Simulation summary

ScAlPAs [Cm] by GW (G0W0 from r2SCAN) → calculated direct band gap 2.237 eV
LaHS2 [P2_1/m], under uniaxial strain of -3% in the [100] direction by HSE → lowest optical phonon frequency at Γ (imaginary shown as negative) 68.40 cm^-1
MnP-type WP [Pnma] by r2SCAN-L → near-Fermi-level density of states (DOS, window half-width ≈ 0.2 eV) 0.426 states/eV per atom
Pt5SiAs [P4/mmm] by GGA-PBEsol → near-Fermi-level density of states (DOS, window half-width ≈ 0.2 eV) 0.560 states/eV per atom